- Ga replacing As near the interface between an Al2O3 overlayer and cation-terminated In0.5Ga0.5As(001), 7.9 Å into the In0.5Ga0.5As from interface 2, the lower cation-terminated (001) face of In0.5Ga0.5As against Al2O3, at a site bonded to 2 Ga + 2 In: HISS (remark: one site in one model; shallow levels aren't counted) energetically favoured charge state with EF at the top of the In0.5Ga0.5As valence band 1 e, stable defect charge state at EF = EC of In0.5Ga0.5As -1 e